DFT results

[optB88-vdW//rev-vdW-DF2] reaction 4 [Al(N(CH3)2)3]2(g) + TaBr5(g) → Al3Ta(s) + 5 Al(N(CH3)2)2Br(g) + 7 HN(CH3)2(g) + 7 CH3NCH2(g) (remark: this method missed its lab check, putting depositions too far uphill): electronic reaction energy = 17.99 eV, reaction free energy with each gas at 1 bar (200 °C) = 5.18 eV, reaction free energy with each gas at 1 bar (300 °C) = 2.71 eV, reaction free energy with each gas at 1 bar (400 °C) = 0.26 eV
[rev-vdW-DF2] deposition of MoSi₂(s) from Mo(PF₃)₆(g) and 8/3 SiH₃Cl(g) releasing 2/3 SiCl₄(g), 6 PF₃(g) and 4 H₂(g) (remark: this method missed its lab check, putting depositions too far uphill): electronic reaction energy = 1.15 eV, reaction free energy with each gas at 1 bar (200 °C) = -4.14 eV, reaction free energy with each gas at 1 bar (300 °C) = -5.12 eV, reaction free energy with each gas at 1 bar (400 °C) = -6.10 eV